r²SCAN run on CaPd3Pt2 in P6/mmm finished: average Bader volume of Ca = 13.4 Å^3, average Bader volume of Pd = 18.1 Å^3, average Bader volume of Pt = 20.1 Å^3
HSE run on KInCl3 in P-3 finished: calculated direct band gap = 4.03 eV, calculated band gap with SOC = 3.95 eV
r²SCAN run on AgV4Se8 in C2/m finished: number of electrons in occupied 4d states per Ag atom = 9.7, Ag 4d-band center vs. E_F (occupied states) = -4.07 eV, number of electrons in occupied 3d states per V atom = 3.7, V 3d-band center vs. E_F (occupied states) = -2.16 eV, number of electrons in occupied 4p states per Se atom = 4.5, Se 4p-band center vs. E_F (occupied states) = -3.07 eV
r²SCAN run on Tm8Rh5C12 in C2/m finished: shortest C–C distance = 1.29 angstrom, shortest Rh–C bond length = 1.95 angstrom, shortest Tm–C bond length = 2.29 angstrom
r2SCAN with spin–orbit coupling run on ThSe2Br2 in C2/m finished: spin-orbit-induced spin splitting in the valence band = 0.00 meV, α (VB spin splitting) = 0.00 eV Å, conduction-band spin splitting = 0.00 meV, conduction-band spin-splitting coefficient α = 0.00 eV Å
r²SCAN run on Sr2Pt4ZnSi3 in P-4m2 finished: reflectance at a wavelength of 450 nm = 53 %, reflectance at a wavelength of 550 nm = 53 %, reflectance at a wavelength of 633 nm = 58 %, reflectance at a wavelength of 650 nm = 59 %
r²SCAN run on HfTaNb6 in Amm2 finished: Fermi-level DOS including spin-orbit effects = 1.35 per eV per atom, spin-orbit-corrected cohesive energy E_coh = 6.42 eV/atom
r²SCAN run on Ru2AlSn in P4/mmm finished: zz component of the Ru electric-field-gradient tensor in its principal axis system = -1.82 ×10²¹ V/m², ruthenium electric field gradient (EFG) asymmetry parameter = 0.19, Ru NQCC (absolute value) = 20.2 MHz, frequency of the uppermost Ru NQR line = 6.02 MHz, zz component of the Al electric-field-gradient tensor in its principal axis system = -0.53 ×10²¹ V/m², aluminum electric field gradient (EFG) asymmetry parameter = 0.00
HSE run on InGaF6 in P-31c finished: calculated E_gap = 6.89 eV
r2SCAN+rVV10 run on Sr2Ca3Sb4 in P2_1/c finished: C46 = 4.1 GPa
HSE run on Na3LaSm2Se6 in C2/m (remark: 4f levels left out) finished: calculated E_gap = 2.66 eV
r²SCAN run on LaYPt4Ge4 in P4mm finished: intraband plasma frequency = 4.58 eV, root-mean-square Fermi velocity = 5.49 ×10⁵ m/s, resistivity–mean free path product (ρλ) = 13.7 ×10⁻¹⁶ Ω m², smallest intraband plasma frequency = 2.39 eV, maximum plasma frequency = 5.35 eV, ρλ along the most favorable axis = 10.2 ×10⁻¹⁶ Ω m²
r²SCAN run on BaPt2Ga in Pmmn finished: ρ × λ (worst axis) = 94.8 ×10⁻¹⁶ Ω m²
r²SCAN run on Hf6TiSb2 in P-62m finished: colour parameter L* = 79, redness (a*) = -1, color parameter b* = 7, CIELAB chroma C* = 7
r²SCAN run on TiV2Mn3 in P4/mmm finished: average volume per atom = 13.3 Å3/atom
r2SCAN with spin–orbit coupling run on beta-trizinc diphosphate finished: spin-orbit-induced spin splitting in the valence band = 0.00 meV, α (VB spin splitting) = 0.00 eV Å, conduction-band spin splitting = 0.00 meV, conduction-band spin-splitting coefficient α = 0.00 eV Å